Computed values

Compound; Case; Theory; Remark; Result
layer of P adatoms on the (0001) surface of Ru; 1.02 nm² cell; optB88-vdW//rev-vdW-DF2; -; "mean formation energy per adsorbate (1.0 per nm², against PH3(g) and H2(g)) -2.18 eV; mean formation energy per adsorbate (3.9 per nm², against PH3(g) and H2(g)) -2.10 eV; mean formation energy per adsorbate (5.9 per nm², against PH3(g) and H2(g)) -1.96 eV; mean formation energy per adsorbate (7.9 per nm², against PH3(g) and H2(g)) -1.92 eV; mean formation energy per adsorbate (9.8 per nm², against PH3(g) and H2(g)) -1.76 eV; mean formation energy per adsorbate (11.8 per nm², against PH3(g) and H2(g)) -1.59 eV"
an adlayer of atomic C on Mo/Si-terminated tetragonal MoSi2(110); 1.25 nm² cell; r2SCAN+rVV10//rev-vdW-DF2; "not checked against measurements; the surface itself rearranges; may be far too high, as forms that rebuild the surface were set aside"; mean formation energy per adsorbate (8.8 per nm², against CH4(g) and H2(g)) 2.47 eV
CN-covered Si-terminated ZrSi2(021) (c < a < b setting); 0.92 nm² cell; RPBE//rev-vdW-DF2; "not checked against measurements; lies above a mixture of thinner and denser layers in rev-vdW-DF2"; "mean formation energy per adsorbate (4.4 per nm², against CH4(g), NH3(g) and H2(g)) 2.67 eV; mean formation energy per adsorbate (6.6 per nm², against CH4(g), NH3(g) and H2(g)) 2.87 eV"
NH adlayer on the Cu(111) surface; 0.9 nm² cell; RPBE//rev-vdW-DF2; -; "mean formation energy per adsorbate (1.1 per nm², against NH3(g) and H2(g)) 1.18 eV; mean formation energy per adsorbate (4.4 per nm², against NH3(g) and H2(g)) 1.18 eV"
CH3CH(CH2)CH3-covered Al-terminated Al3Ti(110); 1.4 nm² cell; RPBE//rev-vdW-DF2; "not checked against measurements; lies above a mixture of thinner and denser layers in rev-vdW-DF2"; "mean formation energy per adsorbate (1.4 per nm², against CH4(g) and H2(g)) 3.39 eV; mean formation energy per adsorbate (2.1 per nm², against CH4(g) and H2(g)) 3.42 eV"
CH2CHCH2 adlayer on the Mo(321) surface; 1.11 nm² cell; r2SCAN+rVV10//rev-vdW-DF2; -; "mean formation energy per adsorbate (6.3 per nm², against CH4(g) and H2(g)) 2.50 eV; mean formation energy per adsorbate (7.2 per nm², against CH4(g) and H2(g)) 2.71 eV"
an adlayer of NH on N-terminated ε-TaN(10-11); 1.12 nm² cell; rev-vdW-DF2; "not checked against measurements; the surface itself rearranges"; mean formation energy per adsorbate (12.5 per nm², against NH3(g) and H2(g)) 0.08 eV
an adlayer of atomic Si on Si-terminated IrSi(011) (axes b < a < c); 1.57 nm² cell; optB88-vdW//rev-vdW-DF2; not checked against measurements; "mean formation energy per adsorbate (0.6 per nm², against SiH4(g) and H2(g)) -0.59 eV; mean formation energy per adsorbate (2.5 per nm², against SiH4(g) and H2(g)) -0.55 eV; mean formation energy per adsorbate (7.6 per nm², against SiH4(g) and H2(g)) -0.42 eV; mean formation energy per adsorbate (10.2 per nm², against SiH4(g) and H2(g)) -0.35 eV; mean formation energy per adsorbate (12.7 per nm², against SiH4(g) and H2(g)) -0.28 eV; mean formation energy per adsorbate (16.5 per nm², against SiH4(g) and H2(g)) -0.17 eV"
an adlayer of Cp on Ni/Si-terminated NiSi(010) (axes b < a < c); 1.73 nm² cell; optB88-vdW//rev-vdW-DF2; "not checked against measurements; at best metastable in rev-vdW-DF2"; mean formation energy per adsorbate (4.6 per nm², against CH4(g) and H2(g)) 5.37 eV
Mo5Si3(110)-Si surface carrying an atomic Mo adlayer; 1.01 nm² cell; rev-vdW-DF2; not checked against measurements; "mean formation energy per adsorbate (1.0 per nm², against Mo(s)) 1.62 eV; mean formation energy per adsorbate (14.9 per nm², against Mo(s)) 0.57 eV; mean formation energy per adsorbate (17.9 per nm², against Mo(s)) 0.72 eV"
an adlayer of atomic O on Co/Si-terminated CoSi2(110); 1.21 nm² cell; rev-vdW-DF2; "not checked against measurements; the surface itself rearranges; lies above a mixture of thinner and denser layers in rev-vdW-DF2"; "mean formation energy per adsorbate (7.4 per nm², against O2(g)) -3.62 eV; mean formation energy per adsorbate (12.4 per nm², against O2(g)) -3.47 eV"
an adlayer of atomic N on Si-terminated NiSi2(111); 1.15 nm² cell; rev-vdW-DF2; not checked against measurements; mean formation energy per adsorbate (0.9 per nm², against N2(g)) 0.54 eV